At the HSE06 on r2SCAN geometries level, an O atom (bonded to 3 In; 1.71 Å from the defect) at an O vacancy holding two H (charge +2; as one H on metal and a hydroxyl; the missing O was bonded to 3 In and 1 Ga; nearest metals Ga at 2.0 Å, In at 2.1 Å, In at 2.2 Å, In at 2.4 Å and In at 3.6 Å) in amorphous oxide of In and Ga in the atomic ratio 3:1 (remark: such values missed their lab check; a learned potential made the glass) shows a quadrupole coupling C_Q of ¹⁷O of 4.34 MHz. At the r²SCAN level, an O atom (bonded to 2 In and 2 Ga at 1.99 to 2.20 Å) in amorphous In-Ga oxide (In:Ga = 2:1) (defect-free, quenched sample 4) (remark: such values missed their lab check; a learned potential made the glass) shows a quadrupole coupling C_Q of ¹⁷O of -2.72 MHz and a field-gradient asymmetry η of 0.24. According to LAK on r2SCAN geometries, an O atom (bonded to 1 In, 2 Ga and 1 Zn; 3.34 Å from the defect) at two interstitial H from a split H2 (charge 0; as one H on metal and a hydroxyl; the metals nearest to either H are Zn at 1.7 Å, Zn at 1.8 Å, Zn at 2.2 Å, In at 2.6 Å and In at 2.8 Å) in amorphous In-Ga-Zn-O (In:Ga:Zn = 2:1:3) (remark: such values missed their lab check; a learned potential made the glass) has a quadrupole coupling C_Q of ¹⁷O of 3.42 MHz. At the r²SCAN level, an O atom (bonded to 2 Ga and 1 Zn; to 2 Ga and 2 Zn without the defect; 2.72 Å from the defect) at an O vacancy (charge +2; the missing O was bonded to 2 Ga and 2 Zn; nearest metals Zn at 2.1 Å, Ga at 2.5 Å, Zn at 2.5 Å, Ga at 3.3 Å and Ga at 3.3 Å) in amorphous In-Ga-Zn-O (In:Ga:Zn = 1:3:6) (remark: such values missed their lab check; a learned potential made the glass; includes a lasting rearrangement of the glass) shows a quadrupole coupling C_Q of ¹⁷O of -4.11 MHz and a field-gradient asymmetry η of 0.87. At the LAK on r2SCAN geometries level, an O atom (bonded to 1 Ga and 2 Zn; 3.05 Å from the defect) at an O vacancy (charge 0; the missing O was bonded to 2 Ga and 1 Zn; nearest metals Ga at 1.5 Å, Ga at 1.6 Å, Zn at 3.3 Å, Ga at 3.3 Å and Ga at 3.5 Å) in amorphous oxide of Ga and Zn in the atomic ratio 2:1 (remark: such values missed their lab check; a learned potential made the glass) shows a quadrupole coupling C_Q of ¹⁷O of 3.60 MHz. At the HSE06 on r2SCAN geometries level, an O atom (bonded to 2 In and 1 Ga; 2.75 Å from the defect) at interstitial H (charge -1; as H on metal; nearest metals In at 1.7 Å, Zn at 2.2 Å, Ga at 3.0 Å, In at 3.1 Å and In at 3.5 Å) in amorphous In-Ga-Zn-O (In:Ga:Zn = 10:1:1) (remark: such values missed their lab check; a learned potential made the glass; usually not the lowest form at this charge; includes a lasting rearrangement of the glass) shows a quadrupole coupling C_Q of ¹⁷O of 5.10 MHz. At the LAK on r2SCAN geometries level, an O atom (bonded to 2 In and 2 Zn; to 3 In and 2 Zn without the defect; 2.59 Å from the defect) at interstitial H (charge -1; as H on metal; nearest metals In at 1.9 Å, In at 1.9 Å, In at 2.5 Å, In at 3.1 Å and In at 3.4 Å) in amorphous oxide of In and Zn in the atomic ratio 2:1 (remark: such values missed their lab check; a learned potential made the glass; the structure isn't a minimum in HSE06; usually not the lowest form at this charge; includes a lasting rearrangement of the glass) shows a quadrupole coupling C_Q of ¹⁷O of 2.75 MHz. At the HSE06 on r2SCAN geometries level, an O atom (bonded to 1 In and 3 Ga; 3.50 Å from the defect) at an O vacancy holding two H (charge +2; as one H on metal and a hydroxyl; the missing O was bonded to 2 Ga and 1 Zn; nearest metals Ga at 1.8 Å, Ga at 1.9 Å, Zn at 2.6 Å, Ga at 2.9 Å and Ga at 3.7 Å) in amorphous In-Ga-Zn-O (In:Ga:Zn = 1:4:1) (remark: such values missed their lab check; a learned potential made the glass) shows a quadrupole coupling C_Q of ¹⁷O of 2.59 MHz. According to HSE06 on r2SCAN geometries, an O atom (bonded to 1 In and 2 Zn; to 2 In and 2 Zn without the defect; 3.56 Å from the defect) at an O vacancy holding one H (charge -1; as H on metal; the missing O was bonded to 2 In and 2 Zn; nearest metals Zn at 1.7 Å, Zn at 2.0 Å, In at 2.1 Å, In at 2.1 Å and In at 3.1 Å) in amorphous In-Ga-Zn-O (In:Ga:Zn = 1:1:2) (remark: such values missed their lab check; a learned potential made the glass; it may ionize in a larger cell; metals trap two of the electrons, and in HSE06 such forms are almost never as stable as charge +1) has a quadrupole coupling C_Q of ¹⁷O of -4.17 MHz. According to r²SCAN, an O atom (bonded to 3 Ga; 3.00 Å from the defect) at an O vacancy (charge 0; the missing O was bonded to 3 Ga; nearest metals Ga at 1.6 Å, Ga at 1.7 Å, Ga at 1.8 Å, Ga at 3.2 Å and Ga at 3.4 Å) in a-Ga$_2$O$_3$ (remark: such values missed their lab check; a learned potential made the glass) has a quadrupole coupling C_Q of ¹⁷O of 6.25 MHz and a field-gradient asymmetry η of 0.30. At the HSE06 on r2SCAN geometries level, an O atom (bonded to 1 In and 3 Zn; 2.83 Å from the defect) at an O vacancy holding one H (charge +1; as H on metal; the missing O was bonded to 2 In and 2 Zn; nearest metals Zn at 1.9 Å, Zn at 2.2 Å, In at 2.4 Å, In at 2.4 Å and Zn at 3.1 Å) in amorphous oxide of In and Zn in the atomic ratio 1:3 (remark: such values missed their lab check; a learned potential made the glass) shows a quadrupole coupling C_Q of ¹⁷O of 1.91 MHz. At the LAK on r2SCAN geometries level, an O atom (bonded to 2 In and 2 Zn; 2.87 Å from the defect) at an O vacancy (charge 0; the missing O was bonded to 1 In and 3 Zn; nearest metals Zn at 1.7 Å, In at 2.4 Å, Zn at 2.4 Å, Zn at 2.7 Å and Zn at 3.0 Å) in amorphous In-Zn oxide (In:Zn = 1:2) (remark: such values missed their lab check; a learned potential made the glass) shows a quadrupole coupling C_Q of ¹⁷O of -1.69 MHz. At the HSE06 on r2SCAN geometries level, an O atom (bonded to 3 In and 1 Ga; 3.02 Å from the defect) at an O vacancy with one H 2.3 Å away (charge -1; as H on metal; the missing O was bonded to 1 In, 1 Ga and 1 Zn; the metals nearest to the vacant site are Ga at 1.6 Å, In at 1.8 Å, Zn at 2.6 Å, Zn at 2.9 Å and Ga at 3.4 Å) in amorphous In-Ga-Zn-O (In:Ga:Zn = 2:1:1) (remark: such values missed their lab check; a learned potential made the glass; metals trap two of the electrons, and in HSE06 such forms are almost never as stable as charge +1) shows a quadrupole coupling C_Q of ¹⁷O of 1.77 MHz. At the LAK on r2SCAN geometries level, an O atom (bonded to 3 Ga; 2.77 Å from the defect) at interstitial H (charge +1; as a hydroxyl; nearest metals Ga at 2.2 Å, Ga at 2.4 Å, Ga at 2.5 Å, In at 2.9 Å and Ga at 3.3 Å) in amorphous oxide of In and Ga in the atomic ratio 1:2 (remark: such values missed their lab check; a learned potential made the glass) shows a quadrupole coupling C_Q of ¹⁷O of 6.29 MHz. According to r²SCAN, an O atom (bonded to 4 In at 2.13 to 2.30 Å) in amorphous oxide of In and Zn in the atomic ratio 5:1 (sample 5, generated by quenching, no defect introduced) (remark: such values missed their lab check; a learned potential made the glass) has a quadrupole coupling C_Q of ¹⁷O of -1.52 MHz and a field-gradient asymmetry η of 0.51. At the r²SCAN level, an O atom (bonded to 1 Ga and 2 Zn at 1.83 to 1.91 Å) in amorphous oxide of Ga and Zn in the atomic ratio 1:1 (sample 3, generated by quenching, no defect introduced) (remark: such values missed their lab check; a learned potential made the glass) shows a quadrupole coupling C_Q of ¹⁷O of 6.11 MHz and a field-gradient asymmetry η of 0.54. According to HSE06 on r2SCAN geometries, an O atom (bonded to 1 Ga and 3 Zn; 2.84 Å from the defect) at an O vacancy with one H 2.1 Å away (charge -1; as H on metal; the missing O was bonded to 1 Ga and 2 Zn; the metals nearest to the vacant site are Ga at 1.5 Å, Zn at 1.6 Å, Zn at 1.9 Å, Ga at 3.3 Å and Zn at 3.4 Å) in amorphous In-Ga-Zn oxide (In:Ga:Zn = 1:1:4) (remark: such values missed their lab check; a learned potential made the glass; it may ionize in a larger cell; metals trap two of the electrons, and in HSE06 such forms are almost never as stable as charge +1) has a quadrupole coupling C_Q of ¹⁷O of 1.88 MHz. At the LAK on r2SCAN geometries level, an O atom (bonded to 2 In, 1 Ga and 1 Zn; 3.65 Å from the defect) at an O vacancy holding one H (charge -1; as H on metal; the missing O was bonded to 1 In, 1 Ga and 1 Zn; nearest metals Ga at 1.7 Å, Zn at 1.7 Å, In at 2.4 Å, Ga at 2.6 Å and In at 2.9 Å) in a-InGaZnO$_4$ (remark: such values missed their lab check; a learned potential made the glass; it may ionize in a larger cell; metals trap two of the electrons, and in HSE06 such forms are almost never as stable as charge +1) shows a quadrupole coupling C_Q of ¹⁷O of 1.15 MHz. At the r²SCAN level, an O atom (bonded to 1 In and 3 Zn; 3.01 Å from the defect) at an O vacancy (charge +2; the missing O was bonded to 4 Zn; nearest metals Zn at 1.7 Å, Zn at 2.4 Å, Zn at 2.7 Å, Zn at 2.9 Å and In at 3.1 Å) in amorphous oxide of In and Zn in the atomic ratio 1:5 (remark: such values missed their lab check; a learned potential made the glass; includes a lasting rearrangement of the glass; the sign means little, as η is near 1) shows a quadrupole coupling C_Q of ¹⁷O of -2.77 MHz and a field-gradient asymmetry η of 0.93. According to r²SCAN, an O atom (bonded to 3 In at 2.02 to 2.22 Å) in amorphous oxide of In and Ga in the atomic ratio 1:1 (sample 5, generated by quenching, no defect introduced) (remark: such values missed their lab check; a learned potential made the glass) has a quadrupole coupling C_Q of ¹⁷O of 3.30 MHz and a field-gradient asymmetry η of 0.78. According to r²SCAN, an O atom (bonded to 3 Ga and 1 Zn at 1.89 to 2.41 Å) in amorphous oxide of Ga and Zn in the atomic ratio 5:1 (sample 3, generated by quenching, no defect introduced) (remark: such values missed their lab check; a learned potential made the glass) has a quadrupole coupling C_Q of ¹⁷O of 3.20 MHz and a field-gradient asymmetry η of 0.50. At the r²SCAN level, an O atom (bonded to 2 In and 2 Zn; 3.34 Å from the defect) at an O vacancy with one H 3.0 Å away (charge -1; as H on metal; the missing O was bonded to 1 Ga and 2 Zn; the metals nearest to the vacant site are Ga at 1.6 Å, Zn at 1.7 Å, Zn at 2.0 Å, Zn at 3.0 Å and Zn at 3.2 Å) in amorphous In-Ga-Zn-O (In:Ga:Zn = 5:1:3) (remark: such values missed their lab check; a learned potential made the glass; it may ionize in a larger cell; metals trap two of the electrons, and in HSE06 such forms are almost never as stable as charge +1; the sign means little, as η is near 1) shows a quadrupole coupling C_Q of ¹⁷O of 1.64 MHz and a field-gradient asymmetry η of 0.99. According to LAK on r2SCAN geometries, an O atom (bonded to 1 In and 2 Zn; to 2 In and 1 Zn without the defect; 3.25 Å from the defect) at an O vacancy with one H 3.2 Å away (charge -1; as H on metal; the missing O was bonded to 1 In, 1 Ga and 2 Zn; the metals nearest to the vacant site are Ga at 1.5 Å, In at 1.9 Å, Zn at 2.2 Å, In at 3.0 Å and In at 3.6 Å) in amorphous In-Ga-Zn-O (In:Ga:Zn = 2:1:2) (remark: such values missed their lab check; a learned potential made the glass; metals trap two of the electrons, and in HSE06 such forms are almost never as stable as charge +1) has a quadrupole coupling C_Q of ¹⁷O of -2.10 MHz. According to HSE06 on r2SCAN geometries, an O atom (bonded to 1 Ga and 3 Zn at 1.87 to 2.10 Å) in amorphous oxide of Ga and Zn in the atomic ratio 1:2 (sample 7, generated by quenching, no defect introduced) (remark: such values missed their lab check; a learned potential made the glass) has a quadrupole coupling C_Q of ¹⁷O of -2.79 MHz. At the HSE06 on r2SCAN geometries level, an O atom (bonded to 1 In, 1 Ga and 2 Zn; to 1 In, 1 Ga and 1 Zn without the defect; 2.16 Å from the defect) at an O vacancy (charge +2; the missing O was bonded to 4 Zn; nearest metals Zn at 2.0 Å, Zn at 2.1 Å, Zn at 2.1 Å, Zn at 2.3 Å and Ga at 3.3 Å) in amorphous In-Ga-Zn-O (In:Ga:Zn = 5:1:6) (remark: such values missed their lab check; a learned potential made the glass) shows a quadrupole coupling C_Q of ¹⁷O of 3.99 MHz. According to HSE06 on r2SCAN geometries, an O atom (bonded to 2 Ga and 1 Zn; 3.42 Å from the defect) at interstitial H (charge +1; as a hydroxyl; nearest metals Ga at 2.4 Å, Zn at 2.6 Å, Ga at 2.7 Å, Ga at 3.3 Å and In at 3.4 Å) in amorphous In-Ga-Zn-O (In:Ga:Zn = 1:2:1) (remark: such values missed their lab check; a learned potential made the glass) has a quadrupole coupling C_Q of ¹⁷O of 5.09 MHz. At the LAK on r2SCAN geometries level, an O atom (bonded to 4 Zn; 3.05 Å from the defect) at an O vacancy holding two H (charge +2; as one H on metal and a hydroxyl; the missing O was bonded to 4 Zn; nearest metals Zn at 1.9 Å, Zn at 1.9 Å, Zn at 2.3 Å, Zn at 2.9 Å and Zn at 3.1 Å) in amorphous Ga-Zn oxide (Ga:Zn = 1:5) (remark: such values missed their lab check; a learned potential made the glass) shows a quadrupole coupling C_Q of ¹⁷O of 1.90 MHz. At the LAK on r2SCAN geometries level, an O atom (bonded to 1 In and 2 Ga; 2.91 Å from the defect) at interstitial H (charge -1; as a hydroxyl; nearest metals In at 2.5 Å, Ga at 2.6 Å, Ga at 2.6 Å, In at 3.0 Å and Ga at 3.2 Å) in amorphous oxide of In and Ga in the atomic ratio 1:5 (remark: such values missed their lab check; a learned potential made the glass; metals trap two of the electrons, and in HSE06 such forms are almost never as stable as charge +1) shows a quadrupole coupling C_Q of ¹⁷O of 5.55 MHz. According to LAK on r2SCAN geometries, an O atom (bonded to 2 In and 2 Zn; 3.32 Å from the defect) at an O vacancy (charge 0; the missing O was bonded to 2 In and 2 Zn; nearest metals In at 1.6 Å, In at 1.8 Å, Zn at 2.3 Å, Zn at 2.5 Å and Zn at 3.2 Å) in amorphous In-Ga-Zn oxide (In:Ga:Zn = 3:1:1) (remark: such values missed their lab check; a learned potential made the glass; includes a lasting rearrangement of the glass) has a quadrupole coupling C_Q of ¹⁷O of 1.68 MHz. According to HSE06 on r2SCAN geometries, an O atom (bonded to 2 In and 1 Ga at 1.90 to 2.13 Å) in amorphous In-Ga-Zn-O (In:Ga:Zn = 3:2:1) (sample 5, generated by quenching, no defect introduced) (remark: such values missed their lab check; a learned potential made the glass) has a quadrupole coupling C_Q of ¹⁷O of 5.31 MHz. At the LAK on r2SCAN geometries level, an O atom (bonded to 1 In and 3 Zn; 3.08 Å from the defect) at an O vacancy holding one H (charge -1; as H on metal; the missing O was bonded to 1 In and 2 Zn; nearest metals Zn at 1.8 Å, In at 2.4 Å, Zn at 2.4 Å, In at 3.4 Å and Zn at 3.7 Å) in amorphous oxide of In and Zn in the atomic ratio 1:1 (remark: such values missed their lab check; a learned potential made the glass; it may ionize in a larger cell; metals trap two of the electrons, and in HSE06 such forms are almost never as stable as charge +1) shows a quadrupole coupling C_Q of ¹⁷O of -2.34 MHz.